r²SCAN+rVV10 gives the reaction GaCl3(g) → GaCl2* + Cl* (dissociative adsorption; GaCl2 goes to the As atom and Cl to the Ga atom) at two bonded surface atoms (bare Ga and bare As) on (111)A-oriented GaAs with a clean 2×2 surface (periodic surface cell, 1.66 nm²) a Bader charge of the reacting As atom at the transition state of -0.69 e and a Bader charge of the reacting Cl atom at the transition state of -0.63 e.